Calculated properties

Within r2SCAN, O at the Σ11 (332)[1-10] symmetric tilt grain boundary in fcc Cu (one solute atom per 1.20 nm²) (remark: this method missed its lab check) is found to have an E_seg at the most stable segregation site, relative to an interstitial site in bulk Cu (negative if bound) of -1.00 eV.